DFT results

* NaScF4 [P4/nbm]: GGA-PBEsol volumetric mass density 3.31 g/cm3
* LiNbO3-type ZnTiO3 [R3c]: r2SCAN, for one domain at 0 K absolute c-axis piezoelectric strain coefficient d_33 11.0 pC/N